[PBE] Ga3BP3Sb (space group Pmm2): enthalpy of formation = -0.2 eV atom⁻¹
[LDA+SOC] Hg4ZnSeTe4 (space group R3m, rhombohedral) (remark: doubtful: it includes the strain energy of another functional's geometry): enthalpy of formation = -0.2 eV atom⁻¹
[LDA] TaBiV2O10 (space group Pm): enthalpy of formation = -2.3 eV atom⁻¹
[optB86b-vdW] IrCu5 (space group R-3m) (remark: doubtful: it includes the strain energy of another functional's geometry): enthalpy of formation = 0.4 eV atom⁻¹
[LDA] TiNbN2 (space group R-3m, rhombohedral) (remark: doubtful: it includes the strain energy of another functional's geometry): enthalpy of formation = -1.8 eV atom⁻¹
[LDA] ScNbSe4 (space group P-6m2): enthalpy of formation = -1.0 eV atom⁻¹
[PET-MAD-S 1.6 (machine-learned potential)] HfNbC2 (space group P4/mmm, tetragonal): enthalpy of formation = -0.9 eV atom⁻¹
[PET-OMat-S (machine-learned potential)] CrCuTe2 (space group P4/mmm, tetragonal): enthalpy of formation = 0.0 eV atom⁻¹